Al2PSb in P4/mmm, at 1.5 GPa; WC; density of states within about 0.2 eV of the Fermi level: 0.501 states/eV per atom
MoSn3S8 in R-3m; PET-OMat-S (machine-learned potential) (remark: not the ground state); volume: 24.3 Å³/atom